## Ir3Mg5O12 [No. 189]
r2SCAN results
remark: the magnetic order is undecided
net magnetization: 0.09 Bohr magnetons per atom